DFT results

| Formula | Symmetry | Functional | Remark | Direct-transition absorption onset at α = 1 × 10⁴ cm⁻¹ [eV] | Calculated optical absorption onset relative to Eg [eV] | Direct-transition absorption onset at α = 10 × 10⁴ cm⁻¹ [eV] | Optical absorption coefficient for vertical transitions at a wavelength of 589 nm [per μm] | Ideal solar cell efficiency for a 0.5 μm thick absorber with direct absorption only [%] |
|---|---|---|---|---|---|---|---|---|
| Bi2FeSnO6 | P2_1/c | r2SCAN+U shifted to the HSE06 gap | - | 3.30 | 0.37 | 3.97 | 0.00 | 2.1 |
| LiZnNiF6 | P4_2nm | r2SCAN+U shifted to the HSE06 gap | - | 2.78 | 0.16 | 2.98 | 0.00 | 6.9 |
| C18H16FNO | P2_1 | r2SCAN+rVV10 shifted to the HSE06 gap | - | 4.07 | 0.00 | 4.20 | 0.00 | 0.0 |
| YAg(SeO4)2 | R-3 | r2SCAN shifted to the HSE06 gap | - | 5.35 | 0.63 | 6.26 | 0.00 | 0.0 |
| SrPdTeO6 | P312 | r2SCAN shifted to the HSE06 gap | - | 3.58 | 0.15 | 3.77 | 0.00 | 1.1 |
| USiO4 | I41/amd | r2SCAN+U shifted to the HSE06 gap | - | 3.30 | 0.15 | 5.55 | 0.00 | 1.8 |
| RaAl2Si2O8 | P-3 | r2SCAN shifted to the HSE06 gap | - | 7.23 | 0.79 | 7.98 | 0.00 | 0.0 |
| Na2CaHfH8 | I-4 | r2SCAN shifted to the HSE06 gap | - | 4.11 | 0.61 | 4.29 | 0.00 | 0.0 |
| β-Al2TiO5 | Cmcm | r2SCAN shifted to the HSE06 gap | - | 5.10 | 0.34 | 5.47 | 0.00 | 0.0 |
| Cs2AgLaI6 | P-3m1 | r2SCAN+rVV10 shifted to the HSE06 gap | - | 3.51 | 0.15 | 3.82 | 0.00 | 1.2 |
| LaAlF6 | R-3m | r2SCAN shifted to the HSE06 gap | - | 9.07 | 0.40 | 9.52 | 0.00 | 0.0 |
| ordered ZnSn0.5Si0.5N2 | I-4 | r2SCAN shifted to the HSE06 gap | - | 2.89 | 0.12 | 3.78 | 0.00 | 5.5 |
| Cs4Ge(P2S6)2 | C2/c | r2SCAN+rVV10 shifted to the HSE06 gap | - | 3.35 | 0.16 | 4.01 | 0.00 | 1.9 |
| Mg(BF4)2 | C2/m | r2SCAN+rVV10 shifted to the HSE06 gap | - | 11.12 | 0.34 | 11.88 | 0.00 | 0.0 |
| GdF3 | Pnma | r2SCAN shifted to the HSE06 gap | - | 9.76 | 0.07 | 9.88 | 0.00 | 0.0 |
| Ba2CePaS6 | P2_1/c | r2SCAN+rVV10 shifted to the HSE06 gap | - | 3.06 | 0.13 | 5.09 | 0.00 | 3.0 |
| Pb4CmF11 | R3m | r2SCAN shifted to the HSE06 gap | - | 6.03 | 0.21 | 6.22 | 0.00 | 0.0 |
| Ca2PbFeCl8 | P2/m | r2SCAN+U+rVV10 shifted to the HSE06 gap | - | 4.32 | 0.42 | 5.42 | 0.00 | 0.0 |
| LuAlO3 | R-3c | r2SCAN shifted to the HSE06 gap | - | 7.08 | 0.11 | 7.54 | 0.00 | 0.0 |
| ErYMgS4 | Imma | r2SCAN shifted to the HSE06 gap | 4f levels left out | 3.55 | 0.77 | 3.91 | 0.00 | 1.3 |
| ZnAlMoO4 | Cmcm | r2SCAN+U shifted to the HSE06 gap | - | 3.90 | 1.28 | 4.61 | 0.00 | 0.9 |
| RbSrPO4 | P2_1/m | r2SCAN shifted to the HSE06 gap | - | 7.54 | 1.00 | 8.15 | 0.00 | 0.0 |
| Ba2EuTaO6 | R-3 | r2SCAN shifted to the HSE06 gap | - | 3.83 | 0.15 | 3.86 | 0.00 | 0.2 |
| Ra2PbF6 | Immm | r2SCAN shifted to the HSE06 gap+SOC | - | 6.24 | 0.44 | 6.24 | 0.00 | 0.0 |
| C4H2KN3O | P2_1/c | r2SCAN+rVV10 shifted to the HSE06 gap | - | 5.13 | 0.05 | 5.46 | 0.00 | 0.0 |
| Na5B2P3O13 | P2_1 | r2SCAN shifted to the HSE06 gap | - | 7.91 | 0.77 | 8.87 | 0.00 | 0.0 |
| TlZnVF6 | Imma | r2SCAN+U shifted to the HSE06 gap | - | 5.08 | 1.40 | 7.25 | 0.00 | 0.0 |
| C16H16N2O2S | P-1 | r2SCAN+rVV10 shifted to the HSE06 gap | - | 3.36 | 0.16 | 3.37 | 0.00 | 1.8 |
| Cs3Ca2CdBr9 | P-3m1 | r2SCAN+rVV10 shifted to the HSE06 gap | - | 4.90 | 0.31 | 5.26 | 0.00 | 0.0 |
| GaIrCl6 | C2 | r2SCAN+rVV10 shifted to the HSE06 gap | - | 3.92 | 0.17 | 4.07 | 0.00 | 0.1 |
| CsK2In3Br6 | C2/m | r2SCAN+rVV10 shifted to the HSE06 gap | - | 3.52 | 0.41 | 3.82 | 0.00 | 1.1 |
| Rb2PtO2 | I4/mmm | r2SCAN shifted to the HSE06 gap | - | 2.99 | 0.11 | 4.45 | 0.00 | 2.4 |